reaction Ir(MeCp)(cod)* → Ir(cyclo[C(CH2)CHCHCHCH])(cod)* + H* on Ir(211) precovered with 1.1 (MeCp) per nm², 1.82 nm² cell, cod: 1,5-cyclooctadiene / harmonic transition-state theory on rev-vdW-DF2 (remark: this method missed its lab check on clean surfaces' barriers; may be too fast, as any rise to the separated fragments isn't counted) / log10 of the probability of reaction per impinging gas molecule at 300 °C, provided the layer does not block it 0.0
surface reaction CH₃CH₂I(ads) → C₂H₅(ads) + I(ads) on Rh(111) precovered with 1.9 ethylcyclopentadienyl groups per nm², supercell area of 1.57 nm² / harmonic transition-state theory on optB88-vdW//rev-vdW-DF2 (remark: the same calculation in rev-vdW-DF2 missed its lab check on clean surfaces' barriers; any barrier to entering the layer is left out) / log10 of the probability of reaction per impinging gas molecule at 300 °C, provided the layer does not block it 0.0
CH₃CH₂I* → C₂H₅* + I* on Mo(110) precovered with 1.8 CH₂CHCHCH₂/nm², supercell area of 1.12 nm² / harmonic transition-state theory on RPBE//rev-vdW-DF2 (remark: the layer has a lower arrangement that the search missed; any barrier to entering the layer is left out; the saddle is mainly another motion than the bond's breaking; further bonds break past the saddle) / log10 of the probability of reaction per impinging gas molecule at 300 °C, provided the layer does not block it -2.7
reaction N2H4* → 2 NH2* on Ru(10-15) precovered with 1.2 dmbd per nm², 1.69 nm² cell, dmbd: 2,3-dimethylbutadiene / harmonic transition-state theory on r2SCAN+rVV10//rev-vdW-DF2 (remark: the same calculation in rev-vdW-DF2 missed its lab check on clean surfaces' barriers; any barrier to entering the layer is left out) / log10 of the probability of reaction per impinging gas molecule at 300 °C, provided the layer does not block it 0.0